Computed values

rhombohedral MoSbF₆ (R3̄, no. 148) by SevenNet-l3i5 (machine-learned potential) (remark: doubtful: it relaxed to a cell whose proportions differ from the given one's by over 8%) -> volume per atom 18.1 Å³ per atom